{"compound": "β-ZrSi", "method": "optB88-vdW//rev-vdW-DF2", "harmonic formation enthalpy at 298 K [eV/atom]": -0.866}
{"compound": "Ti5P3", "space_group": "Pnma", "method": "rev-vdW-DF2", "remark": "not checked against measurements", "enthalpy of formation at 298 K from solid Ti and black phosphorus (harmonic approximation) [eV/atom]": -1.168}
{"compound": "ZrBr2", "space_group": "R-3", "method": "optB88-vdW//rev-vdW-DF2", "remark": "not checked against measurements; has imaginary modes; open d shells are described poorly without a U", "heat of formation at 298 K from solid zirconium and Br2 gas at 1 bar, with harmonic phonons [eV/atom]": -1.539}
{"compound": "HfBr4", "space_group": "#15", "method": "optB88-vdW//rev-vdW-DF2", "remark": "not checked against measurements; has imaginary modes", "heat of formation at 298 K from solid hafnium and Br2 gas at 1 bar, with harmonic phonons [eV/atom]": -1.714}
{"compound": "Pd15P2", "space_group": "#148", "method": "optB88-vdW//rev-vdW-DF2", "remark": "not checked against measurements; counts from a falsely ferromagnetic state of an element", "enthalpy of formation at 298 K from solid Pd and black phosphorus (harmonic approximation) [eV/atom]": -0.231}
{"compound": "beta′-MoO3", "space_group": "P21/c", "method": "rev-vdW-DF2", "remark": "not checked against measurements", "heat of formation at 298 K from solid molybdenum and O2 gas at 1 bar, with harmonic phonons [eV/atom]": -2.027}
{"compound": "ε-Cu15Si4", "method": "r2SCAN+rVV10//rev-vdW-DF2", "harmonic formation enthalpy at 298 K [eV/atom]": -0.090}
{"compound": "Ta4N5", "space_group": "#87", "method": "r2SCAN+rVV10//rev-vdW-DF2", "remark": "not checked against measurements", "heat of formation at 298 K from solid tantalum and N2 gas at 1 bar, with harmonic phonons [eV/atom]": -1.328}
{"compound": "cubic NiP2", "space_group": "#205", "method": "r2SCAN+rVV10//rev-vdW-DF2", "remark": "not checked against measurements", "enthalpy of formation at 298 K from solid Ni and black phosphorus (harmonic approximation) [eV/atom]": -0.444}
{"compound": "VF5", "space_group": "Pnma", "method": "r2SCAN+rVV10//rev-vdW-DF2", "remark": "not checked against measurements; has imaginary modes", "heat of formation at 298 K from solid vanadium and F2 gas at 1 bar, with harmonic phonons [eV/atom]": -2.931}
{"compound": "WCl5", "space_group": "#12", "method": "r2SCAN+rVV10//rev-vdW-DF2", "remark": "not checked against measurements; open d shells are described poorly without a U", "heat of formation at 298 K from solid tungsten and Cl2 gas at 1 bar, with harmonic phonons [eV/atom]": -1.086}
{"compound": "theta-Al2Cu", "space_group": "#140", "method": "r2SCAN+rVV10//rev-vdW-DF2", "harmonic formation enthalpy at 298 K [eV/atom]": -0.156}
{"compound": "Ir4Si5", "space_group": "#11", "method": "optB88-vdW//rev-vdW-DF2", "harmonic formation enthalpy at 298 K [eV/atom]": -0.582}
{"compound": "3R-ZrCl2", "method": "RPBE//rev-vdW-DF2", "remark": "not checked against measurements", "heat of formation at 298 K from solid zirconium and Cl2 gas at 1 bar, with harmonic phonons [eV/atom]": -1.537}
{"compound": "Hf5Si3", "space_group": "#193", "method": "RPBE//rev-vdW-DF2", "harmonic formation enthalpy at 298 K [eV/atom]": -0.720}
{"compound": "Zn3V", "space_group": "#221", "method": "rev-vdW-DF2", "remark": "not checked against measurements", "harmonic formation enthalpy at 298 K [eV/atom]": -0.052}
{"compound": "gamma-Al4Cu9", "method": "RPBE//rev-vdW-DF2", "harmonic formation enthalpy at 298 K [eV/atom]": -0.208}
{"compound": "RhI3", "space_group": "#12", "method": "rev-vdW-DF2", "remark": "not checked against measurements", "heat of formation at 298 K from solid rhodium and I2 gas at 1 bar, with harmonic phonons [eV/atom]": -0.549}
{"compound": "HfBr3", "space_group": "#193", "method": "r2SCAN+rVV10//rev-vdW-DF2", "remark": "not checked against measurements; has imaginary modes; open d shells are described poorly without a U", "heat of formation at 298 K from solid hafnium and Br2 gas at 1 bar, with harmonic phonons [eV/atom]": -1.701}
{"compound": "Al4Ni3", "space_group": "#230", "method": "r2SCAN+rVV10//rev-vdW-DF2", "harmonic formation enthalpy at 298 K [eV/atom]": -0.641}
{"compound": "Nb3Si2", "space_group": "#127", "method": "RPBE//rev-vdW-DF2", "harmonic formation enthalpy at 298 K [eV/atom]": -0.644}
{"compound": "CuH", "space_group": "#186", "method": "rev-vdW-DF2", "remark": "not checked against measurements", "heat of formation at 298 K from solid copper and H2 gas at 1 bar, with harmonic phonons [eV/atom]": 0.153}
{"compound": "Rh3P2", "space_group": "#115", "method": "rev-vdW-DF2", "remark": "not checked against measurements; has imaginary modes", "enthalpy of formation at 298 K from solid Rh and black phosphorus (harmonic approximation) [eV/atom]": -0.663}
{"compound": "rutile NiF2", "method": "RPBE//rev-vdW-DF2", "remark": "not checked against measurements; open d shells are described poorly without a U", "heat of formation at 298 K from solid nickel and F2 gas at 1 bar, with harmonic phonons [eV/atom]": -1.634}
{"compound": "L12 ScAl3", "method": "rev-vdW-DF2", "harmonic formation enthalpy at 298 K [eV/atom]": -0.477}
{"compound": "monoclinic Nb6C5", "space_group": "#12", "method": "r2SCAN+rVV10//rev-vdW-DF2", "remark": "not checked against measurements", "harmonic formation enthalpy at 298 K [eV/atom]": -0.745}
{"compound": "ε-ZrH2", "space_group": "I4/mmm", "method": "rev-vdW-DF2", "remark": "not checked against measurements", "heat of formation at 298 K from solid zirconium and H2 gas at 1 bar, with harmonic phonons [eV/atom]": -0.575}
{"compound": "WOCl4", "space_group": "#79", "method": "RPBE//rev-vdW-DF2", "remark": "not checked against measurements; has imaginary modes", "ΔHf(298 K), harmonic, vs. W(s), O2(g, 1 bar) and Cl2(g, 1 bar) [eV/atom]": -1.106}
{"compound": "Al3Zr4", "space_group": "#191", "method": "rev-vdW-DF2", "harmonic formation enthalpy at 298 K [eV/atom]": -0.467}
{"compound": "Mo8P5", "space_group": "#6", "method": "optB88-vdW//rev-vdW-DF2", "remark": "not checked against measurements", "enthalpy of formation at 298 K from solid Mo and black phosphorus (harmonic approximation) [eV/atom]": -0.451}
{"compound": "skutterudite CoP3", "method": "RPBE//rev-vdW-DF2", "remark": "not checked against measurements", "enthalpy of formation at 298 K from solid Co and black phosphorus (harmonic approximation) [eV/atom]": -0.492}
{"compound": "V8N", "space_group": "#136", "method": "r2SCAN+rVV10//rev-vdW-DF2", "remark": "not checked against measurements", "heat of formation at 298 K from solid vanadium and N2 gas at 1 bar, with harmonic phonons [eV/atom]": -0.399}